- SiGe (space group F-43m) doped with 3.7×10²⁰ cm⁻³ Mn occupying 1.56% of the Ge sublattice, long-range-ordered alloy, regularly spaced neutral dopants, constrained to the pristine r2SCAN cell, no SO coupling: LAK on r2SCAN geometries (remark: not checked against measurements; its carriers are neither clearly free nor bound) shift on doping of the lowest level into which the conduction band edge splits (minority spin) -0.044 eV, spectral weight of the lowest level into which the conduction band edge splits (minority spin) 83 %, shift on doping of the second-lowest level into which the conduction band edge splits (minority spin) 0.362 eV, spectral weight of the second-lowest level into which the conduction band edge splits (minority spin) 10 %
- crystalline InGaZnO4 (R3m) at a substitutional Re doping level of 1.4×10²¹/cm³ (Zn-site fraction 11.1%), crystal with Ga and Zn in separate layers, ordered array of neutral dopants, lattice fixed at undoped r2SCAN, site symmetry 1, no SOC: TASK on r2SCAN geometries (remark: not checked against measurements; another form is close in energy, and other methods may prefer it) shift on doping of the lowest level into which the conduction band edge splits (majority spin) -1.016 eV, spectral weight of the lowest level into which the conduction band edge splits (majority spin) 17 %, shift on doping of the second-lowest level into which the conduction band edge splits (majority spin) 0.043 eV, spectral weight of the second-lowest level into which the conduction band edge splits (majority spin) 81 %
- hexagonal 2H-MoS2 (P63/mmc) with S sites 2.08% occupied by C (7.7×10²⁰ dopants/cm³), non-SOC calculation, bulk layered phase, ordered array of charge-neutral dopants, undoped lattice constants from r2SCAN+rVV10: TASK on r2SCAN+rVV10 geometries (remark: not checked against measurements) shift on doping of the lowest level into which the conduction band edge splits 0.041 eV, spectral weight of the lowest level into which the conduction band edge splits 81 %, shift on doping of the second-lowest level into which the conduction band edge splits 0.273 eV, spectral weight of the second-lowest level into which the conduction band edge splits 8 %
- heavily oxygen-doped AlAs (F-43m, 1.4×10²¹ dopant atoms/cm³ on 6.25% of the arsenic sites), neutral impurities periodically arranged on sites of 3m symmetry, undoped crystal's r2SCAN cell dimensions, no spin-orbit interaction: LAK on r2SCAN geometries (remark: not checked against measurements) shift on doping of the lowest level into which the conduction band edge splits (majority spin) -0.029 eV, spectral weight of the lowest level into which the conduction band edge splits (majority spin) 64 %, shift on doping of the second-lowest level into which the conduction band edge splits (majority spin) 0.240 eV, spectral weight of the second-lowest level into which the conduction band edge splits (majority spin) 9 %, shift on doping of the third-lowest level into which the conduction band edge splits (majority spin) 0.395 eV, spectral weight of the third-lowest level into which the conduction band edge splits (majority spin) 17 %
- Si3Ge (P-4m2) with a substitutional S concentration of 7.5×10²⁰/cm³ (6.25% of Ge lattice sites), long-range-ordered alloy, regularly spaced neutral dopants, constrained to the pristine r2SCAN cell, no SO coupling: r2SCAN meta-GGA (remark: not checked against measurements; its carriers are neither clearly free nor bound; the conduction band edge is ill-defined) shift on doping of the lowest level into which the conduction band edge splits -0.302 eV, spectral weight of the lowest level into which the conduction band edge splits 71 %, shift on doping of the second-lowest level into which the conduction band edge splits 0.218 eV, spectral weight of the second-lowest level into which the conduction band edge splits 19 %
- 4H-SiC:O (P63mc, 1.56% of C sites, [O] = 7.6×10²⁰ cm⁻³), periodically repeated neutral dopants, k site coordinated by 4 Si, r2SCAN lattice constants of the pristine host, site symmetry m, no SOC: HSE06 on r2SCAN geometries (remark: not checked against measurements; another form is close in energy, and other methods may prefer it) shift on doping of the lowest level into which the conduction band edge splits 0.002 eV, spectral weight of the lowest level into which the conduction band edge splits 61 %, shift on doping of the second-lowest level into which the conduction band edge splits 0.089 eV, spectral weight of the second-lowest level into which the conduction band edge splits 14 %, shift on doping of the third-lowest level into which the conduction band edge splits 0.434 eV, spectral weight of the third-lowest level into which the conduction band edge splits 13 %
- GaAlAs2 (P-4m2) with a substitutional C concentration of 3.4×10²⁰/cm³ (3.12% of Ga lattice sites), long-range-ordered alloy, regularly spaced neutral dopants, constrained to the pristine r2SCAN cell, no SO coupling: LAK on r2SCAN geometries (remark: not checked against measurements; the conduction band edge is ill-defined) shift on doping of the lowest level into which the conduction band edge splits (majority spin) -1.013 eV, spectral weight of the lowest level into which the conduction band edge splits (majority spin) 11 %, shift on doping of the second-lowest level into which the conduction band edge splits (majority spin) -0.057 eV, spectral weight of the second-lowest level into which the conduction band edge splits (majority spin) 44 %, shift on doping of the third-lowest level into which the conduction band edge splits (majority spin) 0.085 eV, spectral weight of the third-lowest level into which the conduction band edge splits (majority spin) 26 %
- ZnO (P63mc) with Tl on 2.78% of the Zn sites (1.2×10²¹ cm⁻³), periodic array of neutral dopants, at the undoped r2SCAN lattice, no spin-orbit coupling: HSE06 on r2SCAN geometries (remark: not checked against measurements; its carriers are neither clearly free nor bound; the conduction band edge is ill-defined) shift on doping of the lowest level into which the conduction band edge splits (majority spin) -0.892 eV, spectral weight of the lowest level into which the conduction band edge splits (majority spin) 64 %, shift on doping of the second-lowest level into which the conduction band edge splits (majority spin) 0.924 eV, spectral weight of the second-lowest level into which the conduction band edge splits (majority spin) 34 %
- GaSb (space group F-43m) doped with 5.5×10²⁰ cm⁻³ S occupying 3.12% of the Sb sublattice, without spin-orbit coupling, r2SCAN+rVV10 cell size and shape kept as before doping, periodically spaced neutral dopants: LAK on r2SCAN geometries (remark: not checked against measurements) shift on doping of the lowest level into which the conduction band edge splits -0.436 eV, spectral weight of the lowest level into which the conduction band edge splits 45 %, shift on doping of the second-lowest level into which the conduction band edge splits 0.058 eV, spectral weight of the second-lowest level into which the conduction band edge splits 49 %
- InSb (space group F-43m) doped with 4.5×10²⁰ cm⁻³ Se occupying 3.12% of the Sb sublattice, without spin-orbit coupling, r2SCAN+rVV10 cell size and shape kept as before doping, periodically spaced neutral dopants: HSE06 on r2SCAN geometries (remark: not checked against measurements) shift on doping of the lowest level into which the conduction band edge splits -0.194 eV, spectral weight of the lowest level into which the conduction band edge splits 89 %, shift on doping of the second-lowest level into which the conduction band edge splits 0.523 eV, spectral weight of the second-lowest level into which the conduction band edge splits 8 %
- O-doped 2H-WSe2 (P63/mmc, 6.25% of Se sites substituted, 2.0×10²¹ cm⁻³), non-SOC calculation, bulk layered phase, ordered array of charge-neutral dopants, undoped lattice constants from r2SCAN+rVV10: HSE06 on r2SCAN+rVV10 geometries (remark: not checked against measurements) shift on doping of the lowest level into which the conduction band edge splits -0.090 eV, spectral weight of the lowest level into which the conduction band edge splits 8 %, shift on doping of the second-lowest level into which the conduction band edge splits 0.082 eV, spectral weight of the second-lowest level into which the conduction band edge splits 50 %, shift on doping of the third-lowest level into which the conduction band edge splits 0.176 eV, spectral weight of the third-lowest level into which the conduction band edge splits 16 %
- F-43m 3C-SiC with 1.56% Se occupancy of the C site (7.6×10²⁰ cm⁻³), regularly spaced neutral dopants, constrained to the pristine r2SCAN cell, no SO coupling: HSE06 on r2SCAN geometries (remark: not checked against measurements) shift on doping of the lowest level into which the conduction band edge splits -0.474 eV, spectral weight of the lowest level into which the conduction band edge splits 32 %, shift on doping of the second-lowest level into which the conduction band edge splits -0.013 eV, spectral weight of the second-lowest level into which the conduction band edge splits 66 %